DFT results

According to HSE06, orthorhombic Ga4AlPSb4 [#44] has a calculated smallest direct gap of 0.869 eV.
According to HSE06, a (010)-oriented orthorhombic Cs2TlAs surface [#38] (8.4 Å thick film) has a calculated smallest direct gap of 0.358 eV.